- Ta2SiS2, sheet: PBEsol near-Fermi-level density of states (DOS, window half-width ≈ 0.2 eV) 0.351 states/eV per atom, average in-plane Young's modulus of the sheet 103.0 N/m
- KSe6Te2 (R-3m, rhombohedral): PET-MAD-S 1.6 (machine-learned potential) lowest Γ-point phonon frequency excluding acoustic modes (imaginary reported as negative) -58.53 cm^-1
- GeSe, sheet: LAK theoretical lowest direct band-gap energy E_dir 1.129 eV
- Pt-Ga compound PtGa2 (Fm-3m, cubic), on the lattice of PtSn2: PBE near-Fermi-level density of states (DOS, window half-width ≈ 0.2 eV) 0.446 states/eV per atom, mean carrier speed at the Fermi energy 7.854 10⁵ m/s, polycrystalline shear modulus in the Voigt-Reuss-Hill approximation 9.91 GPa, isotropic Young's modulus in the Voigt–Reuss–Hill (VRH) scheme 23.49 GPa, C11 34.71 GPa, C12 1.32 GPa